Calculated properties

Q: What does SG4 give for an isolated sheet of Po2Bi2S (R-3m) (1 ML)?
A: The hole mass (harmonic mean over directions) is 0.311 m_e.

Q: What does r2SCAN meta-GGA give for NaC (Immm)?
A: The computed widest gap near the Fermi level is 3.788 eV and the computed gap between filled and empty levels is 3.788 eV.

Task: estimate the r2SCAN meta-GGA result for Ba2CaB2S6 (C2/m).
Answer: volume 24.2 Å³/atom

Task: estimate the PET-OMAD-S (machine-learned potential) result for a neutral V_In center (site 3 of 5) in Mg3AgIn12 (P4/mmm) (32 atoms per supercell, pure elements as reference).
Answer: defect formation energy 0.36 eV